Simulation summary

Calculations on the vacancy–H complex (V_O–H_i) in monoclinic hafnium oxide (charge -2, spin 1/2, on the O site with 4 Hf at a mean 2.20 Å, about C1 symmetry, nucleus: Hf with 6 O at 2.06 to 2.26 Å, 3.38 Å from the atom with the most spin) with r2SCAN on HSE06 geometries (remark: hardly checked against measurements for such a metal; the orbital term is left out, and may be large; the isotropic part lacks core polarization) yield an isotropic component of the ¹⁷⁷Hf hyperfine tensor of 85.5 MHz and an axial part (A∥ − A_iso)/2 of the ¹⁷⁷Hf hyperfine tensor of 6.26 MHz. With r2SCAN ΔSCF on r2SCAN+rVV10 geometries, we obtain for an O atom (bonded to C and Si, and to Ru of the surface) of intact adsorbed SiMe3(OMe) on bare Ru(0001) surface (areal coverage of 0.99 per square nanometer) (remark: not checked against measurements) a core-level O 1s binding-energy shift (relative to O bonded to C and Si in gaseous SiMe3(OMe), after adding the adsorbate-free surface's work function) of 0.03 eV, an initial-state part of the O 1s shift (relative to O bonded to C and Si in gaseous SiMe3(OMe), after adding the adsorbate-free surface's work function) of 2.61 eV and a final-state (screening) part of the O 1s shift (relative to O bonded to C and Si in gaseous SiMe3(OMe), after adding the adsorbate-free surface's work function) of -2.58 eV. With LAK on r2SCAN geometries, we obtain for an O atom (bonded to 1 In and 2 Ga; to 1 In and 3 Ga without the defect; 3.27 Å from the defect) at interstitial H (charge +1; as a hydroxyl; nearest metals Ga at 2.6 Å, Zn at 2.6 Å, Ga at 2.6 Å, Ga at 2.9 Å and Ga at 3.3 Å) in amorphous In-Ga-Zn oxide (In:Ga:Zn = 2:3:1) (remark: such values missed their lab check; a learned potential made the glass) a ¹⁷O quadrupolar coupling constant C_Q of 4.53 MHz. Calculations on a freestanding 0.61-nm-diameter nanowire oriented along the [110] direction of nickel monoaluminide in Pm-3m, #221 (10 atoms/cell, cell formula Al5Ni5) with RPBE on rescaled r2SCAN geometries (remark: this method missed its lab check on elements' work functions) yield an electron work function of 4.17 eV.